tetragonal Zn₂SrGeSi (100) surface (space group I4mm, No. 107), 4.3 Å thick layer / r²SCAN / surface energy: 0.91 J/m²
tetragonal SnGaAu₄Sb₂ (100) surface (space group I4/mmm, No. 139), 5.6 Å thick layer / LDA (remark: doubtful: it includes the strain energy of another functional's geometry) / surface energy: 0.73 J/m²